DFT results

According to r2SCAN+rVV10, C7H11NO8Sr (space group #2) has an electrons per atom (filled shells, C 2p) of 2.5, a band centre from the valence band top (filled shells, C 2p) of -4.71 eV, an electrons per atom (filled shells, O 2p) of 4.9, a band centre from the valence band top (filled shells, O 2p) of -2.86 eV, an electrons per atom (filled shells, N 2p) of 3.6 and a band centre from the valence band top (filled shells, N 2p) of -3.53 eV.